Crystal, Case, Method, Remark, Result
amorphous In-Ga-Zn oxide (In:Ga:Zn = 4:1:1), "O atom (bonded to 2 In, 1 Ga and 1 Zn; 3.22 Å from the defect) at interstitial H (charge -1; as H on metal; nearest metals In at 1.7 Å, In at 2.1 Å, In at 3.1 Å, Ga at 3.2 Å and Ga at 3.4 Å)", HSE06 on r²SCAN geometries, such values missed their lab check; a learned potential made the glass; usually not the lowest form at this charge, NQCC C_Q for ¹⁷O 3.68 MHz
"In-Ga-Zn oxide (amorphous, 2:1:1 metal atomic ratio)", "O atom (bonded to 1 In, 1 Ga and 2 Zn at 1.87 to 2.17 Å), pristine, quenched model 1", LAK on r²SCAN geometries, such values missed their lab check; a learned potential made the glass, NQCC C_Q for ¹⁷O 2.91 MHz
"In-Ga-Zn oxide (amorphous, 1:2:1 metal atomic ratio)", "O atom (bonded to 1 In, 1 Ga and 1 Zn; 2.84 Å from the defect) at an O vacancy (charge +2; the missing O was bonded to 2 Ga and 1 Zn; nearest metals Zn at 2.1 Å, Ga at 2.7 Å, Ga at 2.9 Å, Ga at 3.3 Å and Ga at 3.3 Å)", LAK on r²SCAN geometries, such values missed their lab check; a learned potential made the glass; includes a lasting rearrangement of the glass, NQCC C_Q for ¹⁷O 4.93 MHz
"In-Ga-Zn oxide (amorphous, 2:2:1 metal atomic ratio)", "O atom (bonded to 2 In and 2 Zn; 3.08 Å from the defect) at interstitial H (charge -1; as a hydroxyl; nearest metals Zn at 2.5 Å, In at 2.7 Å, In at 2.8 Å, Ga at 2.9 Å and Zn at 2.9 Å)", LAK on r²SCAN geometries, "such values missed their lab check; a learned potential made the glass; it may ionize in a larger cell; metals trap two of the electrons, and in HSE06 such forms are almost never as stable as charge +1; includes a lasting rearrangement of the glass; the sign means little, as η is near 1", NQCC C_Q for ¹⁷O -2.49 MHz
"In-Ga-Zn oxide (amorphous, 1:3:2 metal atomic ratio)", "O atom (bonded to 2 Ga and 1 Zn at 1.83 to 2.01 Å), pristine, quenched model 4", r²SCAN with semicore states, such values missed their lab check; a learned potential made the glass, NQCC C_Q for ¹⁷O 3.62 MHz
"In-Ga-Zn oxide (amorphous, 3:1:1 metal atomic ratio)", "O atom (bonded to 2 In and 1 Ga; 2.84 Å from the defect) at an O vacancy holding two H (charge 0; as two H on metals; the missing O was bonded to 1 In and 3 Zn; nearest metals Zn at 1.9 Å, Zn at 2.1 Å, In at 2.1 Å, Zn at 2.8 Å and Zn at 3.3 Å)", r2SCAN, such values missed their lab check; a learned potential made the glass, NQCC C_Q for ¹⁷O 3.12 MHz; quadrupolar asymmetry parameter η_Q 0.66
"In-Ga-Zn oxide (amorphous, 5:1:6 metal atomic ratio)", "O atom (bonded to 1 In, 1 Ga and 2 Zn at 1.83 to 2.25 Å), pristine, quenched model 2", LAK on r²SCAN geometries, such values missed their lab check; a learned potential made the glass, NQCC C_Q for ¹⁷O 4.24 MHz
amorphous ternary oxide containing indium and zinc in a mole ratio of 1 to 2, "O atom (bonded to 1 In and 3 Zn at 1.90 to 2.37 Å), pristine, quenched model 2", r²SCAN with semicore states, such values missed their lab check; a learned potential made the glass, NQCC C_Q for ¹⁷O -2.97 MHz
amorphous InGaZnO4 of low density (5.24 g/cm³), "O atom (bonded to 2 In and 1 Zn; to 2 In and 2 Zn without the defect; 3.67 Å from the defect) at an O vacancy (charge 0; the missing O was bonded to 2 In and 1 Zn; nearest metals In at 1.8 Å, Zn at 2.1 Å, In at 2.5 Å, Ga at 3.1 Å and Ga at 3.6 Å)", HSE06 on r²SCAN geometries, such values missed their lab check; a learned potential made the glass, NQCC C_Q for ¹⁷O 4.29 MHz
"In-Ga-Zn oxide (amorphous, 4:2:3 metal atomic ratio)", "O atom (bonded to 1 In, 1 Ga and 1 Zn; 3.47 Å from the defect) at interstitial H (charge +1; as a hydroxyl; nearest metals Zn at 2.5 Å, In at 2.6 Å, In at 2.9 Å, In at 3.1 Å and Ga at 3.2 Å)", HSE06 on r²SCAN geometries, such values missed their lab check; a learned potential made the glass, NQCC C_Q for ¹⁷O 4.84 MHz
amorphous ternary oxide containing indium and gallium in a mole ratio of 1 to 1, "O atom (bonded to 2 In and 2 Ga; 2.51 Å from the defect) at an O vacancy holding one H (charge -1; as H on metal; the missing O was bonded to 3 In and 1 Ga; nearest metals In at 2.0 Å, Ga at 2.1 Å, In at 2.2 Å, In at 2.4 Å and Ga at 3.2 Å)", HSE06 on r²SCAN geometries, "such values missed their lab check; a learned potential made the glass; it may ionize in a larger cell; metals trap two of the electrons, and in HSE06 such forms are almost never as stable as charge +1", NQCC C_Q for ¹⁷O 3.25 MHz
amorphous In-Zn oxide (In:Zn = 2:1), "O atom (bonded to 3 In and 1 Zn; 2.86 Å from the defect) at interstitial H (charge -1; as H on metal; nearest metals Zn at 1.6 Å, Zn at 1.7 Å, In at 3.0 Å, Zn at 3.3 Å and In at 3.4 Å)", HSE06 on r²SCAN geometries, such values missed their lab check; a learned potential made the glass; usually not the lowest form at this charge, NQCC C_Q for ¹⁷O -1.24 MHz
"In-Ga-Zn oxide (amorphous, 2:3:1 metal atomic ratio)", "O atom (bonded to 3 Ga and 1 Zn; 3.82 Å from the defect) at interstitial H (charge +1; as a hydroxyl; nearest metals Ga at 2.4 Å, Zn at 2.8 Å, In at 2.8 Å, In at 3.4 Å and In at 3.5 Å)", LAK on r²SCAN geometries, such values missed their lab check; a learned potential made the glass, NQCC C_Q for ¹⁷O -2.06 MHz
"In-Ga-Zn oxide (amorphous, 1:1:4 metal atomic ratio)", "O atom (bonded to 2 In and 2 Zn; 3.17 Å from the defect) at interstitial H (charge -1; as a hydroxyl; nearest metals Ga at 2.5 Å, In at 2.5 Å, In at 2.6 Å, In at 2.7 Å and Zn at 2.8 Å)", r2SCAN, "such values missed their lab check; a learned potential made the glass; it may ionize in a larger cell; metals trap two of the electrons, and in HSE06 such forms are almost never as stable as charge +1; includes a lasting rearrangement of the glass", NQCC C_Q for ¹⁷O 2.86 MHz; quadrupolar asymmetry parameter η_Q 0.53
amorphous In2O3 (a-In2O3), "O atom (bonded to 4 In; 2.64 Å from the defect) at an O vacancy holding one H (charge +1; as H on metal; the missing O was bonded to 3 In; nearest metals In at 1.9 Å, In at 2.3 Å, In at 2.4 Å, In at 3.4 Å and In at 4.0 Å)", HSE06 on r²SCAN geometries, "such values missed their lab check; a learned potential made the glass; the sign means little, as η is near 1", NQCC C_Q for ¹⁷O -3.96 MHz
"In-Ga-Zn oxide (amorphous, 2:1:2 metal atomic ratio)", "O atom (bonded to 2 In, 1 Ga and 1 Zn; 2.58 Å from the defect) at an O vacancy holding two H (charge 0; as two H on metals; the missing O was bonded to 1 In, 1 Ga and 2 Zn; nearest metals Zn at 2.0 Å, Zn at 2.0 Å, Ga at 2.5 Å, In at 2.8 Å and Zn at 3.1 Å)", LAK on r²SCAN geometries, such values missed their lab check; a learned potential made the glass; includes a lasting rearrangement of the glass, NQCC C_Q for ¹⁷O 2.69 MHz